Calculated properties

Q: What does N12 give for LaYCuZn (P4mm)?
A: The elastic stiffness c13 is 46.80 GPa, the elastic stiffness c33 is 85.75 GPa, the elastic stiffness c44 is 32.32 GPa, the Poisson's ratio (Hill) is 0.296, the speed of sound (longitudinal, polycrystalline) is 3.856 km/s and the v$_{t}$ (polycrystal) is 2.074 km/s.

Task: estimate the GGA-PBEsol result for EuRhGa (P4/nmm).
Answer: elastic stiffness c13 38.02 GPa, elastic stiffness c33 88.24 GPa, elastic stiffness c44 18.91 GPa, largest atomic spin magnetic moment 6.787 μ_B, Poisson's ratio (Hill) 0.293 and speed of sound (longitudinal, polycrystalline) 3.414 km/s

Q: What does N12 give for Cs$_{2}$CaCdSb$_{2}$ (P$\bar{4}$m2)?
A: The elastic stiffness c13 is 9.21 GPa, the elastic stiffness c33 is 19.08 GPa, the elastic stiffness c44 is 6.76 GPa, the Poisson's ratio (Hill) is 0.238, the speed of sound (longitudinal, polycrystalline) is 2.478 km/s and the v$_{t}$ (polycrystal) is 1.452 km/s.

Task: estimate the GGA-PBEsol result for Li2YAlO4 (I-42m).
Answer: elastic stiffness c13 77.31 GPa, elastic stiffness c33 100.5 GPa, elastic stiffness c44 56.30 GPa, Poisson's ratio (Hill) 0.307, speed of sound (longitudinal, polycrystalline) 6.768 km/s and v$_{t}$ (polycrystal) 3.568 km/s

Task: estimate the GGA-PBEsol result for LiLaAg$_{2}$ (R$\bar{3}$m).
Answer: elastic stiffness c13 41.10 GPa, elastic stiffness c33 82.14 GPa, elastic stiffness c44 22.06 GPa, Poisson's ratio (Hill) 0.327, speed of sound (longitudinal, polycrystalline) 3.495 km/s and v$_{t}$ (polycrystal) 1.771 km/s

Q: What does HISS give for Cs$_{2}$SeCl$_{4}$Br$_{2}$ (I4/mmm)?
A: The elastic stiffness c13 is 6.20 GPa, the elastic stiffness c33 is 14.12 GPa, the elastic stiffness c44 is 6.03 GPa, the Poisson's ratio (Hill) is 0.254, the speed of sound (longitudinal, polycrystalline) is 2.172 km/s and the v$_{t}$ (polycrystal) is 1.247 km/s.

Task: estimate the GGA-PBEsol result for SrMgInZn (R3m).
Answer: elastic stiffness c13 23.39 GPa, elastic stiffness c33 43.05 GPa, elastic stiffness c44 21.16 GPa, Drude plasma energy ħω_p averaged over directions 4.248 eV, in-plane Drude plasma frequency 4.580 eV and c-axis unscreened plasma energy 3.491 eV

Q: What does GGA-PBEsol give for LaYAgAl (P4mm)?
A: The elastic stiffness c13 is 55.09 GPa, the elastic stiffness c33 is 89.47 GPa, the elastic stiffness c44 is 33.63 GPa, the Drude plasma energy ħω_p averaged over directions is 3.371 eV, the in-plane Drude plasma frequency is 3.413 eV and the c-axis unscreened plasma energy is 3.284 eV.